Simulation summary

BiPdCa (Pnma) by r2SCAN meta-GGA → Vzz(Ca) 0.43 ×10²¹ V/m², calcium electric field gradient (EFG) asymmetry parameter 0.81, Ca quadrupolar coupling constant CQ (absolute value) 0.422 MHz, highest zero-field quadrupole resonance frequency of the Ca nuclei 0.084 MHz, Vzz(Pd) 3.69 ×10²¹ V/m², palladium electric field gradient (EFG) asymmetry parameter 0.17
KRb₂H₃ (Immm) by r²SCAN+rVV10 → Vzz(Rb) 0.86 ×10²¹ V/m², rubidium electric field gradient (EFG) asymmetry parameter 0.14, Rb quadrupolar coupling constant CQ (absolute value) 2.78 MHz, highest zero-field quadrupole resonance frequency of the Rb nuclei 1.39 MHz, Vzz(K) -0.69 ×10²¹ V/m², potassium electric field gradient (EFG) asymmetry parameter 0.74
YScAg2Ge2 (P3m1) by r2SCAN meta-GGA → Vzz(Y) -1.09 ×10²¹ V/m², yttrium electric field gradient (EFG) asymmetry parameter 0.00, Vzz(Sc) -0.49 ×10²¹ V/m², scandium electric field gradient (EFG) asymmetry parameter 0.00, Sc quadrupolar coupling constant CQ (absolute value) 2.63 MHz, highest zero-field quadrupole resonance frequency of the Sc nuclei 0.564 MHz
LiYF4 (I41/a) by r2SCAN meta-GGA → Vzz(F) -3.20 ×10²¹ V/m², fluorine electric field gradient (EFG) asymmetry parameter 0.39